Within DFT (r2SCAN), Ge substituting for Ga (site 1 of 3) in Ga5AlN6 in Pmm2 (1 in 20) is found to have a lattice parameter along the a axis of 3.171 Å, a b-axis lattice constant of 9.521 Å, a lattice constant c of 4.486 Å, a ⟨d<sub>NN</sub>⟩ (dopant site, 4-fold coordination) of 1.890 Å and a change in average atomic volume of 0.665 %.
Within hybrid DFT (HSE06), SrSbAsO6 in P312 is found to have a lattice parameter along the a axis of 5.076 Å and a lattice constant c of 5.427 Å.
An In atom occupying an Al lattice site in tetragonal NiAl<sub>2</sub>O<sub>4</sub> (nickel aluminum oxide) in I4<sub>1</sub>/amd, no. 141 (1 in 8) was studied in DFT (PBEsol), where its lattice parameter along the a axis equals 5.787 Å, its lattice constant c equals 8.146 Å, its ⟨d<sub>NN</sub>⟩ (dopant site, 6-fold coordination) equals 2.139 Å and its change in average atomic volume equals 3.768 %.
Within DFT (PBEsol), Co substituting for Ni in MoNi2 in P6/mmm (1 in 24) is found to have a lattice parameter along the a axis of 4.048 Å, a lattice constant c of 2.506 Å, a ⟨d<sub>NN</sub>⟩ (dopant site, 11-fold coordination) of 2.532 Å and a change in average atomic volume of -0.007 %.
Within DFT (r2SCAN), orthorhombic Y<sub>2</sub>ZnAl<sub>3</sub> in Fmmm, no. 69 is found to have a lattice parameter along the a axis of 7.195 Å, a b-axis lattice constant of 8.958 Å and a lattice constant c of 15.51 Å.
Within DFT (r2SCAN), a Ru atom occupying a Rh lattice site in cubic PdRh<sub>2</sub>Se<sub>4</sub> in Fd-3m, no. 227 (25% Ru) is found to have a lattice parameter along the a axis of 10.39 Å, a ⟨d<sub>NN</sub>⟩ (dopant site, 6-fold coordination) of 2.477 Å and a change in average atomic volume of -0.145 %.
cubic Co<sub>3</sub>Sn<sub>7</sub> in Im-3m, no. 229 was studied in DFT (r2SCAN), where its lattice parameter along the a axis equals 9.167 Å.
A Ni atom occupying a Ta lattice site (6-fold site) in tetragonal Ta<sub>3</sub>B<sub>2</sub> in P4/mbm, no. 127 (1 in 18) was studied in DFT (r2SCAN), where its lattice parameter along the a axis equals 6.156 Å, its lattice constant c equals 3.286 Å, its ⟨d<sub>NN</sub>⟩ (dopant site, 6-fold coordination) equals 2.428 Å and its change in average atomic volume equals -0.908 %.
A Mg atom occupying an In lattice site (site 2 of 2) in rhombohedral In<sub>3</sub>Te<sub>4</sub> in R-3m, no. 166 (1 in 12) was studied in r²SCAN+D3(BJ), where its lattice parameter along the a axis equals 4.273 Å, its lattice constant c equals 41.06 Å, its ⟨d<sub>NN</sub>⟩ (dopant site, 6-fold coordination) equals 2.988 Å and its change in average atomic volume equals -0.024 %.
orthorhombic SrCaCuGe<sub>2</sub>Si in Fmmm, no. 69 was studied in DFT (r2SCAN), where its lattice parameter along the a axis equals 8.274 Å, its b-axis lattice constant equals 9.020 Å and its lattice constant c equals 14.30 Å.
A Hg atom occupying an Al lattice site (site 4 of 6) in monoclinic Ru<sub>2</sub>NiAgAl<sub>6</sub> in C2, no. 5 (1 in 18) was studied in DFT (r2SCAN), where its lattice parameter along the a axis equals 4.461 Å, its b-axis lattice constant equals 14.20 Å, its lattice constant c equals 4.451 Å, its ⟨d<sub>NN</sub>⟩ (dopant site, 14-fold coordination) equals 2.894 Å and its change in average atomic volume equals 1.931 %.
Within DFT (r2SCAN), Pt substituting for Pd (next to 10 Pd and 2 V) in VPd8 in I4/mmm (1 in 24) is found to have a lattice parameter along the a axis of 8.253 Å, a lattice constant c of 3.863 Å, a ⟨d<sub>NN</sub>⟩ (dopant site, 12-fold coordination) of 2.736 Å and a change in average atomic volume of 0.130 %.
A Sb atom occupying a Ti lattice site in tetragonal Ti<sub>2</sub>C (dititanium carbide) in I4<sub>1</sub>/amd, no. 141 (1 in 16) was studied in DFT (r2SCAN), where its lattice parameter along the a axis equals 6.103 Å, its lattice constant c equals 8.677 Å, its ⟨d<sub>NN</sub>⟩ (dopant site, 3-fold coordination) equals 2.470 Å and its change in average atomic volume equals 0.904 %.
monoclinic Cs<sub>2</sub>TeO<sub>2</sub>F<sub>4</sub> in C2/m, no. 12 was studied in DFT (r2SCAN), where its lattice parameter along the a axis equals 10.97 Å, its b-axis lattice constant equals 6.287 Å and its lattice constant c equals 5.063 Å.
Cd substituting for Cu (site 1 of 2) in Cu3BiSe4 in Pmn21 (1 in 12) was studied in DFT (r2SCAN), where its lattice parameter along the a axis equals 8.079 Å, its b-axis lattice constant equals 6.975 Å, its lattice constant c equals 6.789 Å, its ⟨d<sub>NN</sub>⟩ (dopant site, 4-fold coordination) equals 2.641 Å and its change in average atomic volume equals 2.481 %.
trigonal Y<sub>2</sub>SSeH<sub>2</sub> in P-3m1, no. 164 was studied in DFT (r2SCAN), where its lattice parameter along the a axis equals 3.804 Å and its lattice constant c equals 7.635 Å.